## ordered MgGe<sub>0.5</sub>Si<sub>0.5</sub>N<sub>2</sub> (space group Pc)
DFT (PBEsol) results
hole effective mass (harmonic mean over directions): 1.528 m₀

## scandium tantalum oxide Sc<sub>3</sub>TaO<sub>7</sub> (space group C222<sub>1</sub>), (001) biaxial strain, ε = +1%
DFT (PBE) results
remark: doubtful
hole effective mass (harmonic mean over directions): 1.661 m₀

## ordered W<sub>0.75</sub>Mo<sub>0.25</sub>Se<sub>2</sub> (space group Imm2), (010) biaxial strain, ε = -0.75%
PBE+D3(BJ) results
hole effective mass (harmonic mean over directions): 0.917 m₀
strain energy E<sub>s</sub>: 1.702 meV/atom
mean biaxial stress (tension positive): -1.774 GPa

## gallium aluminum oxide GaAlO<sub>3</sub> (space group R-3c)
PBE+D3(BJ) results
hole effective mass (harmonic mean over directions): 0.772 m₀

## BaO (space group P4/nmm)
r2SCAN meta-GGA results
hole effective mass (harmonic mean over directions): 1.682 m₀

## Ga<sub>5</sub>AlP<sub>3</sub>As<sub>3</sub> (space group Pmm2)
DFT (PBEsol) results
hole effective mass (harmonic mean over directions): 0.173 m₀
VRH shear modulus G: 47.10 GPa
Young's modulus E in the Hill approximation: 117.5 GPa

## TaNb<sub>2</sub>PO<sub>10</sub> (space group Pm)
DFT (PBE) results
remark: doubtful
hole effective mass (harmonic mean over directions): 7.226 m₀

## Rb<sub>2</sub>SeCl<sub>3</sub>I<sub>3</sub> (space group R3m), pressurized to 4 GPa
DFT (PBEsol) results
hole effective mass (harmonic mean over directions): 0.688 m₀

## CaCdAsBr (space group Pmm2), pressurized to 1 GPa
GLLB-SC results
remark: doubtful
hole effective mass (harmonic mean over directions): 2.208 m₀

## ScLaInAlO<sub>6</sub> (space group R3)
DFT (PBE) results
remark: doubtful
hole effective mass (harmonic mean over directions): 2.065 m₀

## ordered GeS<sub>0.5</sub>Se<sub>0.5</sub> (space group P2<sub>1</sub>/m)
DFT (PBE) results
hole effective mass (harmonic mean over directions): 0.467 m₀

## potassium bismuth oxide KBiO<sub>2</sub> (space group R-3m)
PBE+D3 results
hole effective mass (harmonic mean over directions): 2.201 m₀

## LaScO3 (space group P3m1)
DFT (PBEsol) results
hole effective mass (harmonic mean over directions): 1.968 m₀

## rock-salt rubidium iodide, pressurized to 3 GPa
r2SCAN meta-GGA results
hole effective mass (harmonic mean over directions): 0.923 m₀

## ordered Ge<sub>2.5</sub>Si<sub>0.5</sub>N<sub>4</sub> (space group Pm), (100) biaxial strain, ε = +2%
rev-vdW-DF2 results
hole effective mass (harmonic mean over directions): 1.411 m₀

## ordered Mg<sub>0.5</sub>Cd<sub>0.25</sub>Zn<sub>0.25</sub>Se (space group Pm)
DFT (PBEsol) results
hole effective mass (harmonic mean over directions): 0.293 m₀
VRH shear modulus G: 17.33 GPa
Young's modulus E in the Hill approximation: 46.82 GPa